Calculated properties

Compound; Symmetry; System; Method; Result
Ba2LaOsO6; Fm-3m; -; DFT (r2SCAN); paramagnetic Curie temperature θp -332 K
SrCa2LaIn4; R-3m; -; DFT (r2SCAN); "abs. cross section per particle volume (small sphere in water, 400–700 nm) 20 μm²/μm³; abs. cross section per particle volume (small sphere in water, 700–1350 nm) 6.6 μm²/μm³"
HfMoSi; Pnma; -; DFT (r2SCAN); "Bader volume averaged over Hf sites 14.0 Å^3; Bader volume averaged over Mo sites 17.5 Å^3; Bader volume averaged over Si sites 17.9 Å^3"
SrSb2O4; C2/m; -; r2SCAN+rVV10; "in-plane conduction-band effective mass 1.1 m₀; conduction-band density-of-states effective mass 2.7 m₀; CB effective density of states at 300 K 1.1e+20 cm⁻³; CB1–CB2 separation 0.01 eV; hole effective mass mh* 1.7 m₀; mh* (∥ layers) 1.2 m₀"
Sr21In8Pb7; Fm-3m; -; DFT (r2SCAN); "Bader volume averaged over Sr sites 24.6 Å^3; Bader volume averaged over In sites 46.7 Å^3; Bader volume averaged over Pb sites 66.3 Å^3"
SrNiCuZn; R3m; -; DFT (r2SCAN); "G 27.6 GPa; E 72.3 GPa; Poisson's coefficient ν 0.31; ρ 5.75 g cm⁻³; incompressibility K 60.4 GPa; universal elastic anisotropy index 2.1"
MnSn3Br6Cl2; C2/m; 119Sn Mössbauer spectrum; r2SCAN+rVV10; ⟨δ⟩ relative to CaSnO3 or SnO2 4.26 mm/s
Rb3PaNp2Se6; C2/m; -; hybrid DFT (HSE06); calculated VBM–CBM gap 0.0 eV
monoclinic YAM; -; -; DFT (r2SCAN); "number of 4d electrons per yttrium atom in filled states 1.1; occupied Y 4d band center relative to the valence band maximum -2.04 eV; number of 3p electrons per aluminum atom in filled states 0.7; occupied Al 3p band center relative to the valence band maximum -2.72 eV; number of 2p electrons per oxygen atom in filled states 5.0; occupied O 2p band center relative to the valence band maximum -1.58 eV"
PdSbSe3; P2_1/m; -; r2SCAN+rVV10; "number of 4d electrons per palladium atom in filled states 8.9; band center ε_4d − EF of occupied Pd states -3.47 eV; number of 5s electrons per antimony atom in filled states 1.8; band center ε_5s − EF of occupied Sb states -9.34 eV; number of 5p electrons per antimony atom in filled states 2.6; number of 4p electrons per selenium atom in filled states 4.3"
RbLuAs2S7; C2; -; r2SCAN+rVV10; "Lu NQCC (absolute value) 439 MHz; frequency of the uppermost Lu NQR line 93.3 MHz; principal component of the electric field gradient at the arsenic site 8.12 ×10²¹ V/m²; (Vxx − Vyy)/Vzz at the As site 0.09; As NQCC (absolute value) 61.1 MHz; frequency of the uppermost As NQR line 30.6 MHz"
La3Ga2; C2/c; -; DFT (r2SCAN); net spin moment 0.1 μ_B/atom